First-principles data

Zr27AsTe26 (No. 187) / DFT-r2SCAN (remark: metallic, and in good metals electrons carry most of the heat) / Debye-averaged speed of sound 3.14 km/s / max. P-wave velocity V_P over all directions 5.61 km/s / min. single-crystal sound speed (all directions) 2.38 km/s / longitudinal acoustic impedance of the polycrystalline aggregate 37.1 MRayl / Cahill–Watson–Pohl κ_L,min at T = 300 K 0.67 W/m-K
ScTi7Ta8C16 (P-1) / DFT-r2SCAN (remark: metallic, and in good metals electrons carry most of the heat) / Debye-averaged speed of sound 5.25 km/s / max. P-wave velocity V_P over all directions 7.95 km/s / min. single-crystal sound speed (all directions) 4.61 km/s / longitudinal acoustic impedance of the polycrystalline aggregate 75.5 MRayl / Cahill–Watson–Pohl κ_L,min at T = 300 K 1.48 W/m-K
La17MnSn6O36 (P1) / DFT-r2SCAN / Debye-averaged speed of sound 2.66 km/s / max. P-wave velocity V_P over all directions 5.30 km/s / min. single-crystal sound speed (all directions) 2.04 km/s / longitudinal acoustic impedance of the polycrystalline aggregate 29.3 MRayl / Cahill–Watson–Pohl κ_L,min at T = 300 K 0.74 W/m-K
KLuGe2O6 (No. 15) / r²SCAN+rVV10 / Debye-averaged speed of sound 3.28 km/s / max. P-wave velocity V_P over all directions 5.90 km/s / min. single-crystal sound speed (all directions) 2.43 km/s / longitudinal acoustic impedance of the polycrystalline aggregate 29.4 MRayl / Cahill–Watson–Pohl κ_L,min at T = 300 K 0.97 W/m-K
zircon-type scandium vanadate (No. 141) / DFT-r2SCAN / Debye-averaged speed of sound 3.87 km/s / max. P-wave velocity V_P over all directions 9.15 km/s / min. single-crystal sound speed (all directions) 2.64 km/s / longitudinal acoustic impedance of the polycrystalline aggregate 29.3 MRayl / Cahill–Watson–Pohl κ_L,min at T = 300 K 1.24 W/m-K
ordered ScTe0.75Se0.25 (No. 65) / r²SCAN+rVV10 (remark: metallic, and in good metals electrons carry most of the heat) / Debye-averaged speed of sound 2.66 km/s / max. P-wave velocity V_P over all directions 5.53 km/s / min. single-crystal sound speed (all directions) 1.73 km/s / longitudinal acoustic impedance of the polycrystalline aggregate 25.8 MRayl / Cahill–Watson–Pohl κ_L,min at T = 300 K 0.60 W/m-K
gallium(III) phosphide / DFT-r2SCAN / Debye-averaged speed of sound 4.12 km/s / max. P-wave velocity V_P over all directions 6.70 km/s / min. single-crystal sound speed (all directions) 3.15 km/s / longitudinal acoustic impedance of the polycrystalline aggregate 26.1 MRayl / Cahill–Watson–Pohl κ_L,min at T = 300 K 0.90 W/m-K
Hg3Te2Se (No. 44) / r²SCAN+rVV10 (remark: metallic, and in good metals electrons carry most of the heat) / Debye-averaged speed of sound 1.42 km/s / max. P-wave velocity V_P over all directions 3.03 km/s / min. single-crystal sound speed (all directions) 0.93 km/s / longitudinal acoustic impedance of the polycrystalline aggregate 22.4 MRayl / Cahill–Watson–Pohl κ_L,min at T = 300 K 0.29 W/m-K
GaRhF6 (R-3) / DFT-r2SCAN / Debye-averaged speed of sound 3.01 km/s / max. P-wave velocity V_P over all directions 6.02 km/s / min. single-crystal sound speed (all directions) 2.13 km/s / longitudinal acoustic impedance of the polycrystalline aggregate 23.9 MRayl / Cahill–Watson–Pohl κ_L,min at T = 300 K 1.02 W/m-K